| Compound | System | Theory | Remark | Mean internuclear distance r of the bonds taking part in the stretch [Å] |
|---|---|---|---|---|
| α-cristobalite SiO2(101) with 4.9 single silanols per nm² | band of the O-H stretch of OH bonded to Hf and Si (one mode per cell) at the reacting site after the step O-H* + HfCp(NMe2)3 → O-Hf(NMe2)3* + CpH, 1.6 nm² cell | rev-vdW-DF2 | the product may have lower forms | 0.979 |